Simulation summary

formula, space group, system, method, relaxed interlayer spacing (layers 1 and 2 from the top) [Å], relaxed interlayer spacing (layers 2 and 3 from the top) [Å], relaxed interlayer spacing (layers 3 and 4 from the top) [Å]
MoP, P-6m2, "free-standing 1.12 nm thick (10-10) film, 8 atomic layers, unlike faces with the top one P-terminated, with 9.7 O atoms/nm² adsorbed in an ordered layer on the top face", DFT-r2SCAN, 0.937, 1.843, 0.908